Calculated properties

r2SCAN-D4//PBE0-D3(BJ) predicts that the gas-phase reaction [BMe2(NMe2)]2 → 2 BMe2(NMe2) (remark: not checked against measurements) has a dissociation enthalpy at 298 K of 36.4 kJ/mol.
PBE0-D3(BJ) predicts that the gas-phase reaction Mn2(CO)10 → 2 Mn(CO)5 (remark: not checked against measurements; the dimer is a loose pair) has a dissociation enthalpy at 298 K of 159.1 kJ/mol and a reaction entropy at 298 K and 1 bar of 221 J/(mol K).
ωB97M-V//PBE0-D3(BJ) predicts that the gas-phase reaction [LuMe3]2 → 2 LuMe3 (remark: not checked against measurements) has a dissociation enthalpy at 298 K of 224.4 kJ/mol, a Gibbs energy of reaction at 298 K and 1 bar of 169 kJ/mol, a Gibbs energy of reaction at 500 K and 1 bar of 131 kJ/mol and a Gibbs energy of reaction at 700 K and 1 bar of 93 kJ/mol.
ωB97M(2)//PBE0-D3(BJ) gives the gas-phase reaction [HfH4]2 → 2 HfH4 (remark: not checked against measurements) a dissociation enthalpy at 298 K of 173.3 kJ/mol.